* BaHfN$_{2}$ in P2$_{1}$/c: r2SCAN+rVV10 net spin moment 0.00 μB per atom
* Hf$_{5}$Os$_{6}$Ga$_{2}$ in I4/mmm: GGA-PBEsol net spin moment 0.00 μB per atom
* KMoTe2 in P-1: r2SCAN+rVV10 net spin moment 0.00 μB per atom
* LiLa3N in Pm-3m: r2SCAN+rVV10 (remark: the magnetic order is undecided) net spin moment 0.06 μB per atom
* GeB$_{6}$ in R$\bar{3}$m: r²SCAN net spin moment 0.00 μB per atom
* SnCN$_{2}$ in Cm: r2SCAN+rVV10 net spin moment 0.00 μB per atom
* BaZn(PO$_{4}$)F in P2$_{1}$/c: GGA-PBEsol net spin moment 0.00 μB per atom
* Y$_{24}$UMo$_{3}$O$_{48}$ in R$\bar{3}$: r²SCAN net spin moment 0.00 μB per atom
* Tl$_{2}$GeO$_{3}$ in Cmc2$_{1}$: HSE net spin moment 0.00 μB per atom
* SiH$_{2}$S in Amm2: r2SCAN+rVV10 net spin moment 0.00 μB per atom
* Ni$_{3}$IrAs$_{4}$S$_{4}$ in P1: OFR2 net spin moment 0.00 μB per atom
* Sr15Ti16SnO48 in R3: HSE net spin moment 0.00 μB per atom